HSE06@PBE gives HfLi2O3 (space group C2/m) a calculated minimum direct band gap of 6.484 eV. PBE gives GaAl2Te2S2 (space group Pm) (remark: doubtful) a hole effective mass mh* harmonically averaged over directions of 0.475 m_0. LDA gives a (0 0 1)-oriented MoW2Si6 surface (space group Fmmm) (film 13.6 angstroms in thickness) a DOS within ~0.2 eV of EF of 0.415 states/eV per atom. LAK gives Rh2Ru (space group P-3m1) a DOS within ~0.4 eV of EF of 1.035 states/eV per atom. rev-vdW-DF2 gives the (010) surface of HfRuTiN3 (space group Imm2) (8.3 Å film) an electron affinity (EA) of 3.84 eV. PBEsol gives a neutral vacancy on the Al sublattice (site 2 of 2) in Al2Ga2InN5 (space group Cm) (periodic cell with 30 atoms) a mean outward relaxation of the nearest neighbours around the defect of 0.245 angstrom and a maximum change in position of a host atom of 0.283 angstrom. PW91 gives a neutral O interstitial in InSc4N5 (space group R-3m) (30-atom supercell, elemental reference states) (remark: doubtful: it includes the strain energy of another functional's geometry) a formation energy of 0.33 eV. HSE06@PBE gives CuPt-ordered GaAlAs2 a calculated E_gap of 1.34 eV. PBEsol gives a (11-20)-oriented CSi3 surface (space group R3m) (film 6.6 angstroms in thickness) a workfunction of 4.81 eV. PBEsol gives a (1 0 0)-oriented GaInN2 surface (space group Pmn21) (film 8.4 angstroms in thickness) an ionization energy of 5.51 eV. SevenNet-l3i5 (machine-learned potential) gives a (1 1 0)-oriented WP surface (space group I41md) (film 5.7 angstroms in thickness) a surface energy γ of 1.85 J/m^2. PBE+D3 gives a (11-20)-oriented ZnMg2O3 surface (space group P-3m1) (film 4.5 angstroms in thickness) an electron affinity (EA) of 3.82 eV.